Computed values

* Al4In2N5Sb in P3m1: MACE-MPA-0 (machine-learned potential) formation energy -0.6 eV/atom
* Cu3Ge in P63/mmc: r2SCAN+rVV10 (remark: doubtful: it includes the strain energy of another functional's geometry) formation energy 0.0 eV/atom
* LuNiZn4 in F-43m: HSE formation energy -0.2 eV/atom
* PtSe2Te2Ti in P-3m1: r2SCAN+rVV10 formation energy -0.6 eV/atom
* Ta2V3W in R-3m: HSE formation energy -0.2 eV/atom
* ScAg5As in P4/mmm: GGA-PBEsol formation energy 0.0 eV/atom
* Ga4Nb3Ti in Pmm2: r²SCAN formation energy -0.4 eV/atom
* In4NP2As in C2: PET-OMat-S (machine-learned potential) formation energy -0.1 eV/atom
* CuIn4Ni5 in P4/mmm: r²SCAN formation energy -0.1 eV/atom
* Nb2Os3Sn2 in R3m: BEEF-vdW formation energy -0.1 eV/atom
* Cs2F6LaNa in I4/m: PET-MAD-S 1.6 (machine-learned potential) formation energy -3.6 eV/atom
* GaGeInTe4, isolated sheet: GGA-PBEsol formation energy -0.1 eV/atom
* CuO6Si2Zn in P3m1: DFT-LDA (remark: doubtful: it includes the strain energy of another functional's geometry) formation energy -1.8 eV/atom
* BiCl5La2Na2 in I4/mmm: PBEsol+D3(BJ) formation energy -1.8 eV/atom
* Mo3Cr2 in P4/mmm: r²SCAN formation energy 0.2 eV/atom
* PuPd in Pnma: BEEF-vdW formation energy -0.6 eV/atom
* Cu2MgTe4Ti in I-42m: HSE formation energy -0.6 eV/atom
* As4Au3Ca2 in P4mm: r²SCAN formation energy -0.5 eV/atom
* F6ScTl in R-3: GGA-PBEsol formation energy -2.9 eV/atom
* Ti2RuNi2Si5 in I4mm, I4mm order with 69% unlike pairs: r2SCAN+rVV10 formation energy -0.4 eV/atom
* BPt2 in P6_3/mmc: HSE formation energy -0.3 eV/atom
* Co4InSbSn2 in I4/mmm: r²SCAN formation energy 0.5 eV/atom
* C4NNb5 in R-3m: GGA-PBEsol formation energy -0.7 eV/atom
* Co5Pd4 in I4/mmm, ferromagnetically ordered: GGA-PBEsol formation energy 0.0 eV/atom
* Ba2HgNPt in P4/mmm: BEEF-vdW formation energy -0.5 eV/atom
* As5Ga3In4N2 in R3m: r²SCAN formation energy -0.1 eV/atom
* AlCuLa in P-6m2: optB88-vdW formation energy -0.3 eV/atom
* Tl6Zr in Fm-3m: MS2 (remark: doubtful: it includes the strain energy of another functional's geometry) formation energy 0.0 eV/atom
* Mo8Nb2Ta in C2/m: GGA-PBEsol formation energy -0.1 eV/atom
* Ag4Sc5Si in P4/mmm: HSE formation energy -0.3 eV/atom
* GaMoNb4 in P4/mcc: vdW-DF-cx (remark: doubtful: it includes the strain energy of another functional's geometry) formation energy 0.1 eV/atom
* U2RhTl8 in P4/mmm: OFR2 (remark: doubtful: it includes the strain energy of another functional's geometry) formation energy 0.3 eV/atom